According to r²SCAN+rVV10//rev-vdW-DF2, the reaction CH3CHOH* → CH3CHO* + H* on Ru(0001) (remark: not checked against measurements) has a reaction energy for separately adsorbed reactants and products of -0.54 eV.